Calculated properties

Task: estimate the PBEsol on HSE06 geometries result for the vacancy-vacancy pair (VHf–VO) in m-HfO₂ (charge -3, spin 1/2, on the O site with 3 Hf at a mean 2.08 Å, about C1 symmetry, nucleus: Hf with 7 O at 2.05 to 2.25 Å, 3.37 Å from the atom with the most spin) (remark: hardly checked against measurements for such a metal; the orbital term is left out, and may be large; the isotropic part lacks core polarization).
Answer: isotropic ¹⁷⁷Hf hyperfine coupling a 24.4 MHz and axial ¹⁷⁷Hf hyperfine coupling b (A∥ = a + 2b) -0.49 MHz